Calculated properties

Crystal  System  Functional  Remark  Result
SiBr$_2$CH$_3$* → SiBrCH$_3$* + Br* on the Si-terminated Mo$_3$Si(110) surface  -  harmonic transition-state theory on rev-vdW-DF2  this method missed its lab check on barriers  log10 of the forward rate constant in s⁻¹ (200 °C) 10.8; log10 of the forward rate constant in s⁻¹ (300 °C) 11.1; log10 of the forward rate constant in s⁻¹ (400 °C) 11.4; log10 of the backward rate constant in s⁻¹ (300 °C, per site at unit coverages) 10.9
elementary step Ir(cyclo[CCHCHCHCH])(CH$_2$CHCHCH$_2$)(ads) → Ir(CH$_2$CHCHCH$_2$)(ads) + cyclo[CCHCHCHCH](ads) on the Ir(211) surface  -  harmonic transition-state theory on r2SCAN+rVV10//rev-vdW-DF2  the same calculation in rev-vdW-DF2 missed its lab check on barriers  log10 of the forward rate constant in s⁻¹ (200 °C) -3.3; log10 of the forward rate constant in s⁻¹ (300 °C) -0.4; log10 of the forward rate constant in s⁻¹ (400 °C) 1.7; log10 of the backward rate constant in s⁻¹ (300 °C, per site at unit coverages) -0.7
reaction TaH* → Ta* + H* on N-terminated ε-TaN(10-11)  -  harmonic transition-state theory on rev-vdW-DF2  this method missed its lab check on barriers  log10 of the forward rate constant in s⁻¹ (200 °C) 6.6; log10 of the forward rate constant in s⁻¹ (300 °C) 7.8; log10 of the forward rate constant in s⁻¹ (400 °C) 8.6; log10 of the backward rate constant in s⁻¹ (300 °C, per site at unit coverages) 9.2
elementary step CH$_2$CHCH$_2$* → CH$_2$CHCH* + H* at the Al/Ir-terminated (110) surface of IrAl  -  harmonic transition-state theory on rev-vdW-DF2  this method missed its lab check on barriers  log10 of the forward rate constant in s⁻¹ (200 °C) 4.9; log10 of the forward rate constant in s⁻¹ (300 °C) 6.3; log10 of the forward rate constant in s⁻¹ (400 °C) 7.4; log10 of the backward rate constant in s⁻¹ (300 °C, per site at unit coverages) 6.8
SiH$_3$CH$_3$* → CH$_3$* + SiH$_3$* step on Si-terminated RhSi(011), MnP prototype, with b < a < c  -  harmonic transition-state theory on r2SCAN+rVV10//rev-vdW-DF2  the same calculation in rev-vdW-DF2 missed its lab check on barriers  log10 of the forward rate constant in s⁻¹ (200 °C) -8.4; log10 of the forward rate constant in s⁻¹ (300 °C) -4.7; log10 of the forward rate constant in s⁻¹ (400 °C) -2.1; log10 of the backward rate constant in s⁻¹ (300 °C, per site at unit coverages) -14.5; log10 of the reaction probability per collision from the gas (300 °C) -15.5
reaction SiCl$_2$(a) → SiCl(a) + Cl(a) on IrSi(011), Si termination, b < a < c axis convention  -  harmonic transition-state theory on r2SCAN+rVV10//rev-vdW-DF2  the same calculation in rev-vdW-DF2 missed its lab check on barriers  log10 of the forward rate constant in s⁻¹ (200 °C) 8.7; log10 of the forward rate constant in s⁻¹ (300 °C) 9.4; log10 of the forward rate constant in s⁻¹ (400 °C) 10.0; log10 of the backward rate constant in s⁻¹ (300 °C, per site at unit coverages) 8.9; log10 of the reaction probability per collision from the gas (300 °C) 0.0
reaction CHC* → C2* + H* on Si-terminated ZrSi2(021) (axes c < a < b)  -  harmonic transition-state theory on rev-vdW-DF2  this method missed its lab check on barriers  log10 of the forward rate constant in s⁻¹ (200 °C) 1.3; log10 of the forward rate constant in s⁻¹ (300 °C) 3.4; log10 of the forward rate constant in s⁻¹ (400 °C) 4.9; log10 of the backward rate constant in s⁻¹ (300 °C, per site at unit coverages) 2.0
CHC(ads) → C2(ads) + H(ads) on Ru(0001) at an O precoverage of 3.9 nm⁻²  surface cell area 1.02 nm²  harmonic transition-state theory on r2SCAN+rVV10//rev-vdW-DF2  the same calculation in rev-vdW-DF2 missed its lab check on clean surfaces' barriers; the layer rearranges into a higher form than its reference, and a lower one may exist  log10 of the forward rate constant in s⁻¹ (200 °C) -0.9; log10 of the forward rate constant in s⁻¹ (300 °C) 1.6; log10 of the forward rate constant in s⁻¹ (400 °C) 3.4; log10 of the backward rate constant in s⁻¹ (300 °C, per site at unit coverages) 7.1
reaction Al(C2H5)(EtCp)* → Al(C2H5)* + (EtCp)* on Al-terminated RuAl(100)  -  harmonic transition-state theory on optB88-vdW//rev-vdW-DF2  the same calculation in rev-vdW-DF2 missed its lab check on barriers  log10 of the forward rate constant in s⁻¹ (200 °C) 7.2; log10 of the forward rate constant in s⁻¹ (300 °C) 8.4; log10 of the forward rate constant in s⁻¹ (400 °C) 9.3; log10 of the backward rate constant in s⁻¹ (300 °C, per site at unit coverages) 9.5
Mo(NH$_2$)Br$_4$_ads → MoBr$_4$_ads + NH$_2$_ads on Mo$_2$N(001) (β phase, Mo/N surface termination)  -  harmonic transition-state theory on optB88-vdW//rev-vdW-DF2  the same calculation in rev-vdW-DF2 missed its lab check on barriers  log10 of the forward rate constant in s⁻¹ (200 °C) 4.6; log10 of the forward rate constant in s⁻¹ (300 °C) 6.0; log10 of the forward rate constant in s⁻¹ (400 °C) 7.1; log10 of the backward rate constant in s⁻¹ (300 °C, per site at unit coverages) 1.2
fragmentation of adsorbed Al(CH$_3$)F$_2$ into AlF$_2$ and CH$_3$ adspecies on Al-terminated Al$_3$Ti(110)  -  harmonic transition-state theory on rev-vdW-DF2  this method missed its lab check on barriers  log10 of the forward rate constant in s⁻¹ (200 °C) 7.1; log10 of the forward rate constant in s⁻¹ (300 °C) 8.1; log10 of the forward rate constant in s⁻¹ (400 °C) 8.7; log10 of the backward rate constant in s⁻¹ (300 °C, per site at unit coverages) 12.3; log10 of the reaction probability per collision from the gas (300 °C) 0.0
splitting of chemisorbed Al(C$_2$H$_5$) into a aluminum adatom and adsorbed C$_2$H$_5$ on RhAl(110) with a mixed aluminum/rhodium termination  -  harmonic transition-state theory on rev-vdW-DF2  this method missed its lab check on barriers  log10 of the forward rate constant in s⁻¹ (200 °C) -1.9; log10 of the forward rate constant in s⁻¹ (300 °C) 0.6; log10 of the forward rate constant in s⁻¹ (400 °C) 2.3; log10 of the backward rate constant in s⁻¹ (300 °C, per site at unit coverages) 8.5
the reaction PF3* → PF2* + F* on Si-terminated CoSi2(111)  -  harmonic transition-state theory on r2SCAN+rVV10//rev-vdW-DF2  the same calculation in rev-vdW-DF2 missed its lab check on barriers  log10 of the forward rate constant in s⁻¹ (200 °C) 1.4; log10 of the forward rate constant in s⁻¹ (300 °C) 3.4; log10 of the forward rate constant in s⁻¹ (400 °C) 4.8; log10 of the backward rate constant in s⁻¹ (300 °C, per site at unit coverages) 3.7; log10 of the reaction probability per collision from the gas (300 °C) -0.1
MoO(OH)I$_2$* + H* → MoOI$_2$* + H$_2$O* on Mo(321)  -  harmonic transition-state theory on RPBE//rev-vdW-DF2  a bond is so stretched that an adsorbate may be little more than its pieces; the path may rise further; the barrier may be far too high, as the path may not begin at the reactant's lowest pose; only an estimate, as no saddle converged  log10 of the forward rate constant in s⁻¹ (200 °C, per site at unit coverages) -8.9; log10 of the forward rate constant in s⁻¹ (300 °C, per site at unit coverages) -5.1; log10 of the forward rate constant in s⁻¹ (400 °C, per site at unit coverages) -2.4; log10 of the backward rate constant in s⁻¹ (300 °C, per site at unit coverages) 2.9
the reaction CH2CCHC* → CHCCHC* + H* on Al-terminated θ-CuAl2(001)  -  harmonic transition-state theory on r2SCAN+rVV10//rev-vdW-DF2  the same calculation in rev-vdW-DF2 missed its lab check on barriers; the surface itself rearranges  log10 of the forward rate constant in s⁻¹ (200 °C) -2.6; log10 of the forward rate constant in s⁻¹ (300 °C) 0.2; log10 of the forward rate constant in s⁻¹ (400 °C) 2.2; log10 of the backward rate constant in s⁻¹ (300 °C, per site at unit coverages) 8.3
surface reaction NH$_3$(ads) + O(ads) → NH$_2$(ads) + OH(ads) on Si-terminated C49 TiSi$_2$(021) (a < c < b setting)  -  harmonic transition-state theory on r2SCAN+rVV10//rev-vdW-DF2  the same calculation in rev-vdW-DF2 missed its lab check on barriers  log10 of the forward rate constant in s⁻¹ (200 °C, per site at unit coverages) 12.4; log10 of the forward rate constant in s⁻¹ (300 °C, per site at unit coverages) 12.4; log10 of the forward rate constant in s⁻¹ (400 °C, per site at unit coverages) 12.4; log10 of the backward rate constant in s⁻¹ (300 °C, per site at unit coverages) 4.7
dissociation of adsorbed AlCl$_2$ into adsorbed AlCl and Cl on Co(0001)  -  harmonic transition-state theory on RPBE//rev-vdW-DF2  -  log10 of the forward rate constant in s⁻¹ (200 °C) 11.4; log10 of the forward rate constant in s⁻¹ (300 °C) 11.6; log10 of the forward rate constant in s⁻¹ (400 °C) 11.7; log10 of the backward rate constant in s⁻¹ (300 °C, per site at unit coverages) 10.2
reaction Co(Cp)* → Co* + (Cp)* on Co/Si-terminated CoSi(100)  -  harmonic transition-state theory on RPBE//rev-vdW-DF2  a much lower path may exist; DFT didn't follow the whole path  log10 of the forward rate constant in s⁻¹ (200 °C) -9.6; log10 of the forward rate constant in s⁻¹ (300 °C) -5.5; log10 of the forward rate constant in s⁻¹ (400 °C) -2.7; log10 of the backward rate constant in s⁻¹ (300 °C, per site at unit coverages) 8.2
cleavage of hydrogen from surface-bound PH$_3$, with PH$_2$ and H both staying adsorbed, on tetragonal MoSi$_2$(112) terminated by silicon  -  harmonic transition-state theory on optB88-vdW//rev-vdW-DF2  the same calculation in rev-vdW-DF2 missed its lab check on barriers; the saddle has no imaginary mode on a rigid slab  log10 of the forward rate constant in s⁻¹ (200 °C) 9.3; log10 of the forward rate constant in s⁻¹ (300 °C) 9.6; log10 of the forward rate constant in s⁻¹ (400 °C) 9.8; log10 of the backward rate constant in s⁻¹ (300 °C, per site at unit coverages) 1.7; log10 of the reaction probability per collision from the gas (300 °C) -1.0
elementary step CH$_3$Br* → CH$_3$* + Br* at the Al/Sc-terminated (111) surface of Al$_3$Sc  -  harmonic transition-state theory on RPBE//rev-vdW-DF2  -  log10 of the forward rate constant in s⁻¹ (200 °C) 9.7; log10 of the forward rate constant in s⁻¹ (300 °C) 10.5; log10 of the forward rate constant in s⁻¹ (400 °C) 11.0; log10 of the backward rate constant in s⁻¹ (300 °C, per site at unit coverages) -1.6; log10 of the reaction probability per collision from the gas (300 °C) -3.6
elementary step CH$_2$CH* → C$_2$H$_2$* + H* at the Hf/N-terminated (100) surface of HfN  -  harmonic transition-state theory on optB88-vdW//rev-vdW-DF2  the same calculation in rev-vdW-DF2 missed its lab check on barriers; the program warned about an electronic state  log10 of the forward rate constant in s⁻¹ (200 °C) 4.0; log10 of the forward rate constant in s⁻¹ (300 °C) 5.5; log10 of the forward rate constant in s⁻¹ (400 °C) 6.6; log10 of the backward rate constant in s⁻¹ (300 °C, per site at unit coverages) 5.6
the reaction cyclo[CH(SiI)CHCHCHCH]* → (Cp)* + SiI* on Sc/Si-terminated ScSi(010) (axes c < a < b)  -  harmonic transition-state theory on RPBE//rev-vdW-DF2  the path may rise further; a lower path, on which other bonds change too, may exist; the barrier may be far too high, as the path may not begin at the reactant's lowest pose; only an estimate, as no saddle converged  log10 of the forward rate constant in s⁻¹ (200 °C) -2.5; log10 of the forward rate constant in s⁻¹ (300 °C) 0.0; log10 of the forward rate constant in s⁻¹ (400 °C) 1.7
the reaction SiHOCH3* → CH3O* + SiH* on Si-terminated TaSi2(10-12)  -  harmonic transition-state theory on r2SCAN+rVV10//rev-vdW-DF2  the same calculation in rev-vdW-DF2 missed its lab check on barriers; the surface itself rearranges  log10 of the forward rate constant in s⁻¹ (200 °C) 10.5; log10 of the forward rate constant in s⁻¹ (300 °C) 10.8; log10 of the forward rate constant in s⁻¹ (400 °C) 11.1
the reaction TiCpCl3* + AlH3* → TiCpCl2* + AlH3Cl* on Al-terminated γ-TiAl(110)  -  harmonic transition-state theory on rev-vdW-DF2  this method missed its lab check on barriers; the path may rise further; only an estimate, as no saddle converged; further bonds break past the saddle  log10 of the forward rate constant in s⁻¹ (200 °C, per site at unit coverages) 8.7; log10 of the forward rate constant in s⁻¹ (300 °C, per site at unit coverages) 9.3; log10 of the forward rate constant in s⁻¹ (400 °C, per site at unit coverages) 9.8